DFT results

| Formula | Symmetry | Case | Functional | Remark | Result |
|---|---|---|---|---|---|
| Sc3H2FBr3I3 | Cm, No. 8 | - | r²SCAN+D3(BJ) | doubtful | hole effective mass (harmonic mean over directions) 0.861 m_e |
| ScPtPdIn | F-43m | -1.2% biaxial strain in the (111) plane | PBEsol+DMFT | - | max. long-lived d moment (PM state) 0.011 μB; maximum short-time (τ = 0) d-shell moment 0.700 μB; quasiparticle mass enhancement factor m*/mb 1.006 |